crystal & system & theory & remark & result \\
\hline
SiH$_{3}$Cl(ads) → SiH$_{3}$(ads) + Cl(ads) on MoSi$_{2}$(112) (tetragonal, Si termination, O precoverage 12.1 nm⁻²) & cell cross-section 1.24 nm^2 & harmonic transition-state theory on RPBE//rev-vdW-DF2 & the surface itself rearranges; the layer has a lower arrangement that the search missed; may include a further rebuilding of the surface & log10 of the forward rate constant in s⁻¹ at 200 °C -2.6; log10 of the forward rate constant in s⁻¹ at 300 °C 0.0; log10 of the forward rate constant in s⁻¹ at 400 °C 1.9; log10 of the site-normalized backward rate constant in s⁻¹ at unit coverages, 300 °C 3.4 \\
reaction CH$_{2}$C(CH)CH$_{2}$* + O* → CH$_{2}$C(C)CH$_{2}$* + OH* on the Ru(10$\bar{1}$5) surface & - & harmonic transition-state theory on r2SCAN+rVV10//rev-vdW-DF2 & the same calculation in rev-vdW-DF2 missed its lab check on barriers & log10 of the forward rate constant in s⁻¹ at 200 °C, per site at unit coverages -4.0; log10 of the forward rate constant in s⁻¹ at 300 °C, per site at unit coverages -1.0; log10 of the forward rate constant in s⁻¹ at 400 °C, per site at unit coverages 1.2; log10 of the site-normalized backward rate constant in s⁻¹ at unit coverages, 300 °C -4.1 \\
bond scission in adsorbed SiF$_{2}$I yielding SiF$_{2}$* + I* on the Ni/Si termination of NiSi(010) (Miller indices for b < a < c) & - & harmonic transition-state theory on r2SCAN+rVV10//rev-vdW-DF2 & the same calculation in rev-vdW-DF2 missed its lab check on barriers & log10 of the forward rate constant in s⁻¹ at 200 °C 10.8; log10 of the forward rate constant in s⁻¹ at 300 °C 11.1; log10 of the forward rate constant in s⁻¹ at 400 °C 11.4; log10 of the site-normalized backward rate constant in s⁻¹ at unit coverages, 300 °C 5.0 \\
C–H activation step 1,3-CHD(ad) → c-CH$_{2}$CHCHCHCHCH(ad) + H(ad) on iridium (211) & chd: 1,3-cyclohexadiene & harmonic transition-state theory on optB88-vdW//rev-vdW-DF2 & the same calculation in rev-vdW-DF2 missed its lab check on barriers & log10 of the forward rate constant in s⁻¹ at 200 °C 7.4; log10 of the forward rate constant in s⁻¹ at 300 °C 8.3; log10 of the forward rate constant in s⁻¹ at 400 °C 9.0; log10 of the site-normalized backward rate constant in s⁻¹ at unit coverages, 300 °C 4.1; log10 of the reaction probability per gas-surface collision at 300 °C 0.0 \\
CHNH$_{2}$* → NH$_{2}$* + CH* on Co/Si-terminated CoSi$_{2}$(110) & - & harmonic transition-state theory on rev-vdW-DF2 & this method missed its lab check on barriers & log10 of the forward rate constant in s⁻¹ at 200 °C 1.3; log10 of the forward rate constant in s⁻¹ at 300 °C 3.4; log10 of the forward rate constant in s⁻¹ at 400 °C 4.9; log10 of the site-normalized backward rate constant in s⁻¹ at unit coverages, 300 °C -3.9 \\
*TiNI$_{3}$ + *H → *TiNI$_{2}$ + *HI on the mixed N/Ti-terminated TiN(100) surface & - & harmonic transition-state theory on RPBE//rev-vdW-DF2 & - & log10 of the forward rate constant in s⁻¹ at 200 °C, per site at unit coverages -2.3; log10 of the forward rate constant in s⁻¹ at 300 °C, per site at unit coverages 0.4; log10 of the forward rate constant in s⁻¹ at 400 °C, per site at unit coverages 2.4; log10 of the site-normalized backward rate constant in s⁻¹ at unit coverages, 300 °C 9.1 \\
surface reaction BHOC(CH$_{3}$)(CHC(CH$_{3}$)(O))_ads → acac_ads + BH_ads on Rh(211) & acac: acetylacetonate & harmonic transition-state theory on rev-vdW-DF2 & this method missed its lab check on barriers; a bond is so stretched that an adsorbate may be little more than its pieces; further bonds break past the saddle & log10 of the forward rate constant in s⁻¹ at 200 °C 7.3; log10 of the forward rate constant in s⁻¹ at 300 °C 8.2; log10 of the forward rate constant in s⁻¹ at 400 °C 8.9 \\
the reaction BCl* → B* + Cl* on Mo(321) & - & harmonic transition-state theory on optB88-vdW//rev-vdW-DF2 & the same calculation in rev-vdW-DF2 missed its lab check on barriers & log10 of the forward rate constant in s⁻¹ at 200 °C 12.2; log10 of the forward rate constant in s⁻¹ at 300 °C 12.3; log10 of the forward rate constant in s⁻¹ at 400 °C 12.3; log10 of the site-normalized backward rate constant in s⁻¹ at unit coverages, 300 °C 5.4 \\
reaction (CH$_{3}$)$_{3}$CNH$_{2}$* + O* → CH$_{3}$C(CH$_{2}$)(CH$_{3}$)NH$_{2}$* + OH* on the W(110) surface & - & harmonic transition-state theory on r2SCAN+rVV10//rev-vdW-DF2 & the same calculation in rev-vdW-DF2 missed its lab check on barriers & log10 of the forward rate constant in s⁻¹ at 200 °C, per site at unit coverages -2.3; log10 of the forward rate constant in s⁻¹ at 300 °C, per site at unit coverages 0.2; log10 of the forward rate constant in s⁻¹ at 400 °C, per site at unit coverages 1.9; log10 of the site-normalized backward rate constant in s⁻¹ at unit coverages, 300 °C 5.9 \\
loss of one N atom from adsorbed NCH$_{2}$CHN to the Al/Ni-terminated NiAl(110) surface, leaving CH$_{2}$CHN* and N* & - & harmonic transition-state theory on r2SCAN+rVV10//rev-vdW-DF2 & the same calculation in rev-vdW-DF2 missed its lab check on barriers & log10 of the forward rate constant in s⁻¹ at 200 °C -1.4; log10 of the forward rate constant in s⁻¹ at 300 °C 1.2; log10 of the forward rate constant in s⁻¹ at 400 °C 3.1; log10 of the site-normalized backward rate constant in s⁻¹ at unit coverages, 300 °C 1.1 \\
the reaction Pt(CH3)2(CO)2* + H* → Pt(CH3)(CO)2* + CH4* on Si-terminated PtSi(011) (axes b < a < c) & - & harmonic transition-state theory on r2SCAN+rVV10//rev-vdW-DF2 & the same calculation in rev-vdW-DF2 missed its lab check on barriers & log10 of the forward rate constant in s⁻¹ at 200 °C, per site at unit coverages 0.6; log10 of the forward rate constant in s⁻¹ at 300 °C, per site at unit coverages 2.9; log10 of the forward rate constant in s⁻¹ at 400 °C, per site at unit coverages 4.4; log10 of the site-normalized backward rate constant in s⁻¹ at unit coverages, 300 °C -1.5 \\
CH$_{3}$CH$_{2}$CHC(a) → CH$_{3}$CHCHC(a) + H(a) on the Al-terminated (110) face of Al$_{3}$Ti & - & harmonic transition-state theory on optB88-vdW//rev-vdW-DF2 & the same calculation in rev-vdW-DF2 missed its lab check on barriers & log10 of the forward rate constant in s⁻¹ at 200 °C 2.2; log10 of the forward rate constant in s⁻¹ at 300 °C 4.2; log10 of the forward rate constant in s⁻¹ at 400 °C 5.6; log10 of the site-normalized backward rate constant in s⁻¹ at unit coverages, 300 °C 5.9 \\
CH$_{3}$CH(CH$_{3}$)NCHC(a) → CH$_{3}$C(CH$_{3}$)NCHC(a) + H(a) on the Si-terminated (111) face of NiSi$_{2}$ & - & harmonic transition-state theory on optB88-vdW//rev-vdW-DF2 & the same calculation in rev-vdW-DF2 missed its lab check on barriers & log10 of the forward rate constant in s⁻¹ at 200 °C 0.1; log10 of the forward rate constant in s⁻¹ at 300 °C 2.3; log10 of the forward rate constant in s⁻¹ at 400 °C 3.8; log10 of the site-normalized backward rate constant in s⁻¹ at unit coverages, 300 °C 8.2 \\
loss of one H atom from adsorbed CH$_{4}$ to the Al/Rh-terminated RhAl(110) surface, leaving CH$_{3}$* and H* & - & harmonic transition-state theory on optB88-vdW//rev-vdW-DF2 & the same calculation in rev-vdW-DF2 missed its lab check on barriers & log10 of the forward rate constant in s⁻¹ at 200 °C 2.2; log10 of the forward rate constant in s⁻¹ at 300 °C 3.6; log10 of the forward rate constant in s⁻¹ at 400 °C 4.7; log10 of the site-normalized backward rate constant in s⁻¹ at unit coverages, 300 °C 8.2; log10 of the reaction probability per gas-surface collision at 300 °C -7.5 \\
the reaction Ta(CH3)Cl* → TaCl* + CH3* on N-terminated ε-TaN(10-11) & - & harmonic transition-state theory on RPBE//rev-vdW-DF2 & - & log10 of the forward rate constant in s⁻¹ at 200 °C 6.2; log10 of the forward rate constant in s⁻¹ at 300 °C 7.4; log10 of the forward rate constant in s⁻¹ at 400 °C 8.3; log10 of the site-normalized backward rate constant in s⁻¹ at unit coverages, 300 °C 6.2 \\
reaction TiF4* + Si* → TiF3* + SiF* on Si-terminated C54-TiSi2(111) precovered with 8.8 Si per nm² & cell cross-section 1.36 nm^2 & harmonic transition-state theory on RPBE//rev-vdW-DF2 & the barrier may be too low, as DFT didn't follow the whole path; DFT didn't follow the whole path & log10 of the forward rate constant in s⁻¹ at 200 °C, per site at unit coverages 5.7; log10 of the forward rate constant in s⁻¹ at 300 °C, per site at unit coverages 6.8; log10 of the forward rate constant in s⁻¹ at 400 °C, per site at unit coverages 7.6; log10 of the site-normalized backward rate constant in s⁻¹ at unit coverages, 300 °C 8.6 \\